Calculated properties

Compound  Symmetry  System  Theory  Remark  Result
sodium octafluorotantalate  C2/c  at 2 gigapascals  HSE06  -  calculated minimum direct band gap 6.744 eV
Ca2ZnGe  Fm-3m  -  PET-OMat-S (machine-learned potential)  without LO-TO splitting  ω<sub>max</sub>(Γ) 180 1/cm